| Crystal | Space group | System | Functional | Remark | Result | experiment |
|---|---|---|---|---|---|---|
| InNiRhLi | F-43m, No. 216 | - | r2SCAN | - | lowest Γ-point phonon frequency excluding acoustic modes (imaginary reported as negative) 161.1 cm^-1 | - |
| Sc3S4 | I4/mmm, No. 139 | - | PBEsol | - | lowest Γ-point phonon frequency excluding acoustic modes (imaginary reported as negative) 142.6 cm^-1; 300 K lattice-scattering resistivity in the basal plane 21.34 μΩ cm; phonon-limited resistivity along the c axis at room temperature 25.54 μΩ cm; λ 0.249; electron mean free path (EMFP) at room temperature 10.08 nm | - |
| Fe2MnGe | Fm-3m, No. 225 | - | r2SCAN | doubtful | lowest Γ-point phonon frequency excluding acoustic modes (imaginary reported as negative) 172.5 cm^-1 | - |
| NaSbSe3 | C2/m, No. 12 | - | PET-OMat-S (machine-learned potential) | - | lowest Γ-point phonon frequency excluding acoustic modes (imaginary reported as negative) 10.34 cm^-1 | - |
| 4H-germanium | - | P63/mmc before relaxation | PBEsol | - | lowest Γ-point phonon frequency excluding acoustic modes (imaginary reported as negative) 46.85 cm^-1; orientation-averaged phonon thermal conductivity at room temperature 36.79 W/mK; κ_ph(300 K) perpendicular to the c axis 38.22 W/mK; κ_ph ∥ c at room temperature 33.93 W/mK; mean phonon thermal conductivity κ_ph at room temperature, excluding phonon-isotope scattering 40.80 W/mK | Ge (Fd-3m): thermal conductivity = 59 W/(m K) (300 K), thermal conductivity = 0.599 W/(cm K) (300 K, high-purity); Ge (cubic, Fd-3m): thermal conductivity = 0.586 W/(cm K) (300 K) |
| Nb2BAs | P63/mmc, No. 194 | - | PET-OMAD-S (machine-learned potential) | - | lowest Γ-point phonon frequency excluding acoustic modes (imaginary reported as negative) 116.2 cm^-1 | - |
| PdLaGe | I41md, No. 109 | - | PBEsol | - | lowest Γ-point phonon frequency excluding acoustic modes (imaginary reported as negative) 61.49 cm^-1 | - |
| Al2SrC2 | P-3m1, No. 164 | - | r2SCAN | - | lowest Γ-point phonon frequency excluding acoustic modes (imaginary reported as negative) 145.3 cm^-1; orientation-averaged phonon thermal conductivity at room temperature 21.27 W/mK; κ_ph(300 K) perpendicular to the c axis 24.58 W/mK; mean phonon thermal conductivity κ_ph at room temperature, excluding phonon-isotope scattering 21.47 W/mK | - |
| Al4InP5 | Imm2, No. 44 | - | PET-OMat-S (machine-learned potential) | - | lowest Γ-point phonon frequency excluding acoustic modes (imaginary reported as negative) 73.20 cm^-1; orientation-averaged phonon thermal conductivity at room temperature 24.43 W/mK; mean phonon thermal conductivity κ_ph at room temperature, excluding phonon-isotope scattering 24.47 W/mK | - |
| PtWZr6 | I4/mmm, No. 139 | pressure: 3 GPa | EAM (force field) | doubtful: it relaxed to a cell whose proportions differ from the given one's by over 8% | lowest Γ-point phonon frequency excluding acoustic modes (imaginary reported as negative) 45.50 cm^-1 | - |
| GeCl3 | R-3, No. 148 | - | HSE06+D3 | - | lowest Γ-point phonon frequency excluding acoustic modes (imaginary reported as negative) 26.07 cm^-1 | - |
| CuRu2 | P-6m2, No. 187 | - | r2SCAN | - | lowest Γ-point phonon frequency excluding acoustic modes (imaginary reported as negative) 59.58 cm^-1 | - |